DFT results

- FrLuSe2 (P63/mmc): PBEsol bulk modulus 40 GPa
- B4 magnesium selenide, (10-10) in-plane biaxial strain of -1.2%: PBEsol calculated band gap E_g 2.51 eV [experiment: unstrained MgSe (zinc blende, F-43m): band gap 4.05 eV (300 K)]
- Cu₃Pt₂ (R-3m), (0001) in-plane biaxial strain of +2.4%: HSE06 D(E) averaged from about 0.2 eV below to about 0.2 eV above E_F 0.296 states/eV per atom, strain energy per atom 17.69 meV atom⁻¹, mean biaxial stress (tension positive) 7.871 GPa
- TlScF6 (R-3), at 5 GPa: LDA V/N 12.2 Å^3/atom
- Cr₂TaC₂N (Amm2): r²SCAN a-axis length 2.702 Å, b-axis length 8.395 Å, lattice parameter c 4.852 Å, calculated density 9.745 g cm⁻³, mean distance to the closest neighbouring atom 2.084 Å, avg. distance from Ta to its 6 NNs 2.175 Å
- Au₂BeSiS₄ (I-4): r²SCAN heat of formation -0.48 eV atom⁻¹
- Mo₅Er (P4/mmm): PBEsol calculated density 10.79 g cm⁻³, mean distance to the closest neighbouring atom 2.730 Å, a-axis length 3.148 Å, lattice parameter c 10.05 Å, mean bond length between the Er site and its 12 nearest neighbours 3.031 Å
- Sn₄CuNi (P4/mmm): SevenNet-0 (machine-learned potential) V/N 22.0 Å^3/atom
- Hf2TiSSe5 (Cm), at 3 GPa: rVV10 V/N 22.6 Å^3/atom
- AlScInN₃ (C2/m): PBEsol V/N 10.7 Å^3/atom
- Au₂Cs₃Cl₂Br₃ (I4/mmm): HSE06 electron band mass 0.36 m₀
- Cu₂ZnCl₄ (I-42m), under an applied pressure of 16 GPa: r²SCAN a-axis length 4.861 Å, lattice parameter c 9.798 Å, calculated density 4.794 g cm⁻³, mean distance to the closest neighbouring atom 2.195 Å, mean bond length between the Zn site and its 4 nearest neighbours 2.202 Å
- Li4TiSnN4 (C2/m): RPA@r2SCAN heat of formation -0.69 eV atom⁻¹
- SnCdSe₂ (P4/mmm): RPA@r2SCAN excess enthalpy over a mechanical mixture of Fm-3m CdSe and Fm-3m SnSe 17.10 meV atom⁻¹
- rhombohedral ZnIn2S4 (R3m), +1% biaxial strain in the (0001) plane: DD-RSH-CAM calculated direct band gap 1.509 eV [experiment: unstrained ZnIn2S4 (R3m): band gap 2.86 eV (300 K, direct, allowed, optical)]
- HfBa₂S₂Se₂ (I4/mmm), (001) in-plane biaxial strain of -1.2%: PET-OMat-S (machine-learned potential) strain energy per atom 3.498 meV atom⁻¹, mean biaxial stress (tension positive) -1.643 GPa